Q: What does HSE06@PBE give for monoclinic TaNbO5 (space group Pm, No. 6) (under +2.4% of biaxial strain in the (001) plane (on the ordered crystal's own axes))?
A: The calculated widest gap near the Fermi level is 3.362 eV and the calculated gap between filled and empty levels is 3.362 eV.